Computed values

With r²SCAN, we obtain for KCrTe2 [P-3m1] an average volume per atom of 30 A^3/atom.

With r²SCAN, we obtain for Cu4Na4Se3S [P6_3/mmc, No. 194] a volumetric mass density of 4.40 g cm⁻³, an E_hull (compound itself excluded from the hull) of 26 meV/atom and a cohesion energy of 3.28 eV atom⁻¹.

With r2SCAN+U, we obtain for Fe5K3O10 [Cm, No. 8] a formation energy from the elements of -1.6 eV atom⁻¹.

With r2SCAN+rVV10, we obtain for Tl2SiF6 [Fm-3m, No. 225] a lowest zone-center optical phonon frequency of 51 cm⁻¹ and a highest Γ-point phonon frequency including LO–TO splitting of 767 cm⁻¹.

With r2SCAN linear response, mean field, we obtain for OsLiO3 [R-3c, No. 167] a linear-response MFA antiferromagnetic transition temperature T_N of 882 K.

Calculations on GeNCl [Pmmn] with r2SCAN+D4 yield a magnetization M of 0.0 Bohr magnetons per atom.

Calculations on CuPbCs2Cl6 [I4/mmm, No. 139] with r2SCAN+rVV10 yield a maximum local moment m_max of 0.37 μB, a μ_0M of 0.00 T and an energy advantage of parallel spin alignment over the best alternative arrangement of -15 meV per magnetic atom.

Calculations on Bi2HoO4Cl [P4/mmm, No. 123] with HSE (remark: 4f levels left out) yield a calculated minimum direct energy gap of 2.74 eV.